r2SCAN meta-GGA run on Ir2RhTe3S6 in C2/m (remark: doubtful: the cell and its end members may not have kept one structure) finished: E_mix (ref. RhTeS2 and IrTeS2, both R-3m) = -0.122 meV atom⁻¹
PET-OMAD-S (machine-learned potential) run on IrRh2Te3S6 in C2/m (remark: doubtful: the cell and its end members may not have kept one structure) finished: E_mix (ref. RhTeS2 and IrTeS2, both R-3m) = -2.469 meV atom⁻¹